Simulation summary

DFT-r2SCAN predicts that LaAuCuGaSn (P4/nmm) (1 + 1 superlattice) has a N(E) within ~0.4 eV of E_F of 0.449 states/eV per atom.

TM gives Ba4Cu3Ag3 (P2/m) (1 + 1 superlattice) a N(E) within ~0.4 eV of E_F of 0.564 states/eV per atom.

DFT-PBEsol predicts that Sc3Pt2 (P-3m1) has a N(E) within ~0.4 eV of E_F of 0.591 states/eV per atom, a polycrystalline shear modulus in the Voigt-Reuss-Hill approximation of 47.69 GPa, a Young's modulus (Voigt–Reuss–Hill average) of 126.1 GPa, a stiffness matrix element C11 of 175.5 GPa, a stiffness matrix element C12 of 85.83 GPa and a stiffness matrix element C13 of 90.18 GPa.

AM05 gives B19 TiAu a N(E) within ~0.4 eV of E_F of 1.203 states/eV per atom and a spin polarization near the Fermi level of 4.68 %.

MS-B86bl predicts that AgCO3 (R-3c) has a N(E) within ~0.4 eV of E_F of 0.484 states/eV per atom.

DFT-r2SCAN gives Ni2AlSi2 (P-3m1) a N(E) within ~0.4 eV of E_F of 0.251 states/eV per atom.

r²SCAN-L predicts that Mg2CrMoN4 (P-6m2) (SL with (m, n) = (1, 1)) has a N(E) within ~0.4 eV of E_F of 0.100 states/eV per atom.

HISS predicts that AgAu (Pmma) (SL with (m, n) = (1, 1)) (remark: doubtful: the k-mesh, or the interpolation on it, may be too coarse) has a N(E) within ~0.4 eV of E_F of 0.202 states/eV per atom.

DFT-r2SCAN predicts that La2Pd4Sb2AsP (P21/m) (2 + 2 superlattice) has a N(E) within ~0.4 eV of E_F of 0.367 states/eV per atom.

DFT-HSE06 predicts that SrNiCuSi (P63mc) has a N(E) within ~0.4 eV of E_F of 0.341 states/eV per atom.

OFR2 predicts that Ir3Sn (Pm-3m) has a N(E) within ~0.4 eV of E_F of 1.018 states/eV per atom.

BEEF-vdW gives Sc3AsS2 (Immm) a N(E) within ~0.4 eV of E_F of 0.488 states/eV per atom.

vdW-DF predicts that 1T-NbS2 (P-3m1) has a N(E) within ~0.4 eV of E_F of 0.544 states/eV per atom.

DFT-r2SCAN predicts that Na2TiAlTe4 (P-3m1) (SL with (m, n) = (1, 1)) has a N(E) within ~0.4 eV of E_F of 0.298 states/eV per atom, a spin polarization near the Fermi level of 91.60 % and a maximum atom-resolved spin moment of 0.929 μB.

DFT-r2SCAN predicts that HfSc2Au (P4/mmm) has a N(E) within ~0.4 eV of E_F of 1.045 states/eV per atom.

AM05 predicts that MgCdScN (P2/m) (SL with (m, n) = (1, 1)) has a N(E) within ~0.4 eV of E_F of 0.752 states/eV per atom.

WC predicts that Ni2Pd2Si (Cmm2) (2 + 2 superlattice) has a N(E) within ~0.4 eV of E_F of 0.825 states/eV per atom.

DFT-PBEsol gives Ta2Ti2WRu3 (P4mm) (SL with (m, n) = (2, 2)) a N(E) within ~0.4 eV of E_F of 0.581 states/eV per atom, a polycrystalline shear modulus in the Voigt-Reuss-Hill approximation of 92.04 GPa, a Young's modulus (Voigt–Reuss–Hill average) of 245.2 GPa, a maximum phonon frequency at Γ (simulation cell) of 342.1 cm⁻¹, a Hill-averaged Poisson ratio of 0.332 and a longitudinal sound speed in the polycrystalline material of 5.322 km/s.

rSCAN gives LiAu2 (Fd-3m) a N(E) within ~0.4 eV of E_F of 0.260 states/eV per atom.

DFT-r2SCAN predicts that Co4Ni4N (Pmm2) (SL with (m, n) = (2, 2)) has a N(E) within ~0.4 eV of E_F of 0.968 states/eV per atom, a spin polarization near the Fermi level of -67.64 % and a maximum atom-resolved spin moment of 2.046 μB.

DFT-PBEsol gives Pd2In3 (P-3m1) a N(E) within ~0.4 eV of E_F of 0.282 states/eV per atom.

BEEF-vdW predicts that Sc4Os3Ru3Co2 (R-3m) (SL with (m, n) = (1, 1)) has a N(E) within ~0.4 eV of E_F of 0.978 states/eV per atom, a spin polarization near the Fermi level of -20.81 % and a maximum atom-resolved spin moment of 0.840 μB.

DFT-HSE06 gives CoNiSi2 (P21/m) (2 + 2 superlattice) a N(E) within ~0.4 eV of E_F of 0.135 states/eV per atom, a spin polarization near the Fermi level of -11.92 % and a maximum atom-resolved spin moment of 0.829 μB.

DFT-PBEsol gives L12 titanium trialuminide a N(E) within ~0.4 eV of E_F of 0.565 states/eV per atom.

DFT-r2SCAN predicts that WMoRuRh (P4mm) (3 + 3 superlattice) has a N(E) within ~0.4 eV of E_F of 0.752 states/eV per atom.

DFT (LDA) predicts that V2SnSb (Pmmm) (SL with (m, n) = (1, 1)) has a N(E) within ~0.4 eV of E_F of 0.779 states/eV per atom.

DFT (LDA) predicts that Ti2ZnCdMg4 (P4/mmm) (SL with (m, n) = (1, 1)) (remark: not the ground state) has a N(E) within ~0.4 eV of E_F of 0.896 states/eV per atom and a maximum atom-resolved spin moment of 0.000 μB.

DFT-r2SCAN gives SrCu3Si (P4/nmm) a N(E) within ~0.4 eV of E_F of 0.420 states/eV per atom.

SOGGA gives Fe4RbKSe4 (P4/mmm) (1 + 1 superlattice) a N(E) within ~0.4 eV of E_F of 0.638 states/eV per atom, a spin polarization near the Fermi level of 15.98 % and a maximum atom-resolved spin moment of 2.726 μB.

DFT (LDA) gives Co4Pt2Cu3Ni3 (Pmm2) (SL with (m, n) = (1, 1)) a N(E) within ~0.4 eV of E_F of 1.158 states/eV per atom, a spin polarization near the Fermi level of -58.98 % and a maximum atom-resolved spin moment of 1.681 μB.

rMS-RPBEl predicts that Pt3Rh3Mg4In2 (P4/mmm) (SL with (m, n) = (1, 1)) (remark: doubtful) has a N(E) within ~0.4 eV of E_F of 0.259 states/eV per atom.

DFT-PBEsol gives Ti2CuAl2 (I4mm) a N(E) within ~0.4 eV of E_F of 0.699 states/eV per atom.